formula & space group & system & functional & minimum B-Si distance [Å] & minimum B-Ni distance [Å] & separation of the boron atom from the closest ideal B-neighboring silicon lattice site [Å] \\
\hline
orthorhombic NiSi (nickel monosilicide) & Pnma & boron interstitial, lowest-energy site, B coordinated by 4 Si and 6 Ni & r2SCAN & 2.09 & 2.10 & 1.92 \\